Crystal, Symmetry, System, Functional, Remark, Result, expt.
WSeTe, P3̄m1, "2D sheet, 1-layer", r2SCAN+D3(BJ), -, formation enthalpy -0.22 eV atom⁻¹, -
InAlPSb, R3m, "Te substituting for Sb, 1 in 7", PBEsol, -, average DOS within approximately ±0.4 eV of the Fermi level 0.157 states/eV per atom, -
zircon-type scandium phosphate(110), -, 7.0 Å thick film, RPBE, -, conduction band minimum below the vacuum level 3.45 eV, -
InGaSe2, P-3m1, "sheet, 3 layers", LDA, -, theoretical minimum direct band gap 0.772 eV, -
Bi₂Mg₂Ca(112̄0), P3̄m1, 9.6 Å thick film, HSE06, -, theoretical bandgap energy 1.06 eV, -
Sn₂AsBr, Pmn2₁, -, r2SCAN+rVV10, -, me* 0.24 mₑ, -
ordered Sn₀.₅Ge₀.₅S, Pmc2₁, -, LDA, doubtful: it includes the strain energy of another functional's geometry, formation enthalpy -0.45 eV atom⁻¹, -
C15 Al₂Ca, -, "neutral nitrogen interstitial, 24-atom supercell, Ca-rich conditions", PET-OMat-S (machine-learned potential), -, defect formation energy -0.80 eV, -
ZrInCN(110), P4/mmm, 4.6 Å thick film, PET-MAD-S 1.6 (machine-learned potential), -, surface energy per unit area 0.85 J m⁻², -
LaGe₂TaO₈, I4̄m2, -, PBEsol, -, formation enthalpy -2.32 eV atom⁻¹, -
tetragonal hafnium oxide(100), -, 10.8 Å thick film, HSE06@PBE, -, theoretical bandgap energy 5.61 eV, bulk HfO2 (amorphous): band gap = 5.7 eV (electron energy loss spectroscopy)
gadolinium antimonide, -, "(001) slab, t ≈ 9 Å, outermost Gd atoms replaced with Lu", PBEsol, -, E_vac − EF 4.23 eV, -
HfTe2, P63mc, -, PBE+D3(BJ), -, theoretical bandgap energy 0.00 eV, -
ordered TiNiSi₀.₂₅Ge₀.₇₅, P4̄3m, -, MACE-MPA-0+D3(BJ) (machine-learned potential), -, mean atomic volume 14.4 Å³ per atom, -
ordered MoSSe₀.₅Te₀.₅, P3m1, "neutral sulfur-on-selenium antisite, relative to the pure elements, supercell of 24 atoms", rVV10, -, defect formation energy -0.55 eV, -
InCa₂(010), Pnma, 10.6 Å thick film, r2SCAN, doubtful, average DOS within approximately ±0.2 eV of the Fermi level 0.758 states/eV per atom, -
ordered Mg₀.₅Zn₀.₅O, P4/mmm, "oxygen-site fluorine (next to 4 Mg and 2 Zn), 1/16 substitution", revPBE+U, -, theoretical largest gap near EF 1.425 eV; theoretical gap between the highest occupied and lowest unoccupied levels 0.000 eV, "Mg0.5Zn0.5O (alloy): band gap = 4.5 eV (film, metastable solid solution)"
ordered Cs₀.₅Rb₀.₅O₃Cl, R3m, -, SevenNet-0 (machine-learned potential), -, mean atomic volume 20.5 Å³ per atom, -
cesium iodide, -, "(110) slab, t ≈ 11 Å, outermost Cs atoms replaced with Rb", AM05, -, ionization potential (IP) 4.93 eV, -
3C-silicon carbide, -, -, PBE, -, unit-cell parameter a 4.379 angstrom; mass density 3.171 g/cc; mean nearest-neighbour distance 1.896 angstrom; mean separation ⟨d⟩ between silicon and its 4 closest neighbors 1.896 angstrom, "a = 4.36 Å (3C, 300 K), density = 3.21 g/cm³ (β, cubic, theoretical)"
hafnium trisulfide, P2₁/m, "2D sheet, 1-layer", optB86b-vdW, -, ionization potential (IP) 6.04 eV, -
ordered GaP₀.₇₅As₀.₂₅, R3̄m, -, PBE, -, unit-cell parameter a 7.865 angstrom; cell length c 19.49 angstrom, -
Sr4As2O, I4/mmm, "(100) surface, 9.7 Å film", r2SCAN, -, conduction band minimum below the vacuum level 1.90 eV, -
Ga₄AsN₃, P4̄3m, "gallium-site tin, 1/16 substitution", PBEsol, -, substitutional energy 0.81 eV, -